Computed values

With DFT-r2SCAN, we obtain for tetragonal Ba3GeMn (P4/nmm) a total magnetic moment per atom of 0.16 μB per atom.
With DFT-r2SCAN, we obtain for LiCuFe2Te2S2 (P2221) a total magnetic moment per atom of 0.00 μB per atom.